Calculated properties

amorphous InGaZnO4 (cooled at 3 K/ps), Ga atom (bonded to 4 O; 3.92 Å from the defect) at an O vacancy holding one H (charge +1; as H on metal; the missing O was bonded to 2 In and 1 Zn; nearest metals Zn at 1.8 Å, In at 2.1 Å, In at 2.1 Å, Ga at 3.3 Å and Zn at 3.5 Å)
functional: r2SCAN
remark: such values missed their lab check; a learned potential made the glass
⁷¹Ga QCC (C_Q): -13.4 MHz
EFG asymmetry parameter η: 0.78